Simulation summary

crystal & space group & method & powder-averaged static SHG coefficient [pm/V] & maximum static SHG coefficient for parallel polarizations [pm/V] \\
\hline
B2 Nb3 O12 Rb3 & #157 & r2SCAN, static, by perturbation theory & 8.77 & 15.42 \\
K2 Nb2 O9 W1 & #156 & r2SCAN, static, by perturbation theory & 20.00 & 26.03 \\
Br1 I1 Zn1 & #24 & r2SCAN, static, by perturbation theory & 5.61 & 7.67 \\
K4 O9 Si3 Sr1 & #40 & r2SCAN, static, by perturbation theory & 0.14 & 0.24 \\
NaAsS2 & Cc & r2SCAN, static, by perturbation theory & 27.15 & 62.78 \\
NaTlTeO3 & P31 & r2SCAN, static, by perturbation theory & 9.20 & 15.08 \\
In2GaAl5As8 & P-42m & r2SCAN, static, by perturbation theory & 39.83 & 54.42 \\
C1 F1 O3 Pb1 Rb1 & #187 & r2SCAN, static, by perturbation theory & 5.11 & 7.40 \\
Bi4Ti2SnO12 & R3 & r2SCAN, static, by perturbation theory & 9.19 & 12.47 \\
Bi1 F5 Tl2 & #42 & r2SCAN, static, by perturbation theory & 1.36 & 2.20 \\
In3 Li2 Mg2 P5 & #119 & r2SCAN, static, by perturbation theory & 42.60 & 58.21 \\
B9 Ba4 F12 N9 Zr1 & #5 & r2SCAN, static, by perturbation theory & 3.64 & 5.30 \\